Q: What does r2SCAN + Boltzmann transport with a constant mean free path give for orthorhombic IrIn₂ (No. 70) (structure optimized with r2SCAN, axes chosen so that c > b > a) (remark: not checked against measurements)?
A: The transverse orbital magnetoresistance Δρ/ρ (averaged over three axes, with field times mean free path at 100 T nm) is 3.6 %, the transverse orbital magnetoresistance Δρ/ρ (averaged over three axes, with field times mean free path at 1000 T nm) is 79 %, the longitudinal orbital magnetoresistance Δρ/ρ (averaged over three axes, with field times mean free path at 100 T nm) is 1.8 % and the longitudinal orbital magnetoresistance Δρ/ρ (averaged over three axes, with field times mean free path at 1000 T nm) is 32 %.

Q: What does PBEsol + Boltzmann transport with a constant mean free path give for rhombohedral La₃Pt₄ (No. 148) (r2SCAN-optimized geometry) (remark: not checked against measurements)?
A: The transverse orbital magnetoresistance Δρ/ρ (averaged over three axes, with field times mean free path at 100 T nm) is 3.3 %, the transverse orbital magnetoresistance Δρ/ρ (averaged over three axes, with field times mean free path at 1000 T nm) is 83 %, the longitudinal orbital magnetoresistance Δρ/ρ (averaged over three axes, with field times mean free path at 100 T nm) is 1.8 % and the longitudinal orbital magnetoresistance Δρ/ρ (averaged over three axes, with field times mean free path at 1000 T nm) is 35 %.

Q: What does LAK + Boltzmann transport with a constant mean free path give for orthorhombic Ca₂AgSi₃ (No. 69) (structure optimized with r2SCAN, axes chosen so that c > b > a) (remark: not checked against measurements)?
A: The transverse orbital magnetoresistance Δρ/ρ (averaged over three axes, with field times mean free path at 100 T nm) is 0.71 %, the transverse orbital magnetoresistance Δρ/ρ (averaged over three axes, with field times mean free path at 1000 T nm) is 36 %, the longitudinal orbital magnetoresistance Δρ/ρ (averaged over three axes, with field times mean free path at 100 T nm) is 0.16 % and the longitudinal orbital magnetoresistance Δρ/ρ (averaged over three axes, with field times mean free path at 1000 T nm) is 2.6 %.

Task: estimate the r2SCAN + Boltzmann transport with a constant mean free path result for tetragonal LaAg₂Si₂ (No. 139) (r2SCAN-optimized geometry) (remark: not checked against measurements).
Answer: transverse orbital magnetoresistance Δρ/ρ (averaged over three axes, with field times mean free path at 100 T nm) 0.75 %, transverse orbital magnetoresistance Δρ/ρ (averaged over three axes, with field times mean free path at 1000 T nm) 20 %, longitudinal orbital magnetoresistance Δρ/ρ (averaged over three axes, with field times mean free path at 100 T nm) 0.52 % and longitudinal orbital magnetoresistance Δρ/ρ (averaged over three axes, with field times mean free path at 1000 T nm) 16 %

Task: estimate the LAK + Boltzmann transport with a constant mean free path result for theta-Ni2Si (P63/mmc) (r2SCAN structure) (remark: not checked against measurements; the lattice has imaginary phonons at 295 K in one or more functionals).
Answer: transverse orbital magnetoresistance Δρ/ρ (averaged over three axes, with field times mean free path at 100 T nm) 0.72 %, transverse orbital magnetoresistance Δρ/ρ (averaged over three axes, with field times mean free path at 1000 T nm) 19 %, longitudinal orbital magnetoresistance Δρ/ρ (averaged over three axes, with field times mean free path at 100 T nm) 0.33 % and longitudinal orbital magnetoresistance Δρ/ρ (averaged over three axes, with field times mean free path at 1000 T nm) 8.5 %

Q: What does PBEsol + Boltzmann transport with a constant mean free path give for B2 LiTl (r2SCAN-optimized geometry) (remark: not checked against measurements)?
A: The transverse orbital magnetoresistance Δρ/ρ (averaged over three axes, with field times mean free path at 100 T nm) is 0.99 %, the transverse orbital magnetoresistance Δρ/ρ (averaged over three axes, with field times mean free path at 1000 T nm) is 28 %, the longitudinal orbital magnetoresistance Δρ/ρ (averaged over three axes, with field times mean free path at 100 T nm) is 0.59 % and the longitudinal orbital magnetoresistance Δρ/ρ (averaged over three axes, with field times mean free path at 1000 T nm) is 16 %.

Task: estimate the r2SCAN + spin-orbit coupling + Boltzmann transport with a constant mean free path result for cubic NaPd₃O₄ (No. 223) (r2SCAN-optimized geometry) (remark: not checked against measurements).
Answer: transverse orbital magnetoresistance Δρ/ρ (averaged over three axes, with field times mean free path at 100 T nm) 0.90 %, transverse orbital magnetoresistance Δρ/ρ (averaged over three axes, with field times mean free path at 1000 T nm) 32 %, longitudinal orbital magnetoresistance Δρ/ρ (averaged over three axes, with field times mean free path at 100 T nm) 0.15 % and longitudinal orbital magnetoresistance Δρ/ρ (averaged over three axes, with field times mean free path at 1000 T nm) 2.7 %

Task: estimate the r2SCAN + Boltzmann transport with a constant mean free path result for epsilon-AuSn₂ (structure optimized with r2SCAN, axes chosen so that c > b > a) (remark: not checked against measurements).
Answer: transverse orbital magnetoresistance Δρ/ρ (averaged over three axes, with field times mean free path at 100 T nm) 7.1 %, transverse orbital magnetoresistance Δρ/ρ (averaged over three axes, with field times mean free path at 1000 T nm) 140 %, longitudinal orbital magnetoresistance Δρ/ρ (averaged over three axes, with field times mean free path at 100 T nm) 3.1 % and longitudinal orbital magnetoresistance Δρ/ρ (averaged over three axes, with field times mean free path at 1000 T nm) 35 %